{"compound": "InGaZnO4 (amorphous, initially bare) after HBr adsorption to a surface coverage of 3.4 per square nanometer", "system": "1.16 nm² cell", "method": "r2SCAN+rVV10", "remark": "a rebuilt layer, which a real surface needn't reach; from a provisional projection; one patch of a glass that a learned potential made", "back-bond strength as mean ICOHP before modification, Ga–O bonds that stay intact at surface Ga bonding to 1 added Br [eV]": -6.17, "bond-averaged ICOHP for intact back bonds from surface Ga with 1 added Br to neighboring O, after modification [eV]": -5.91}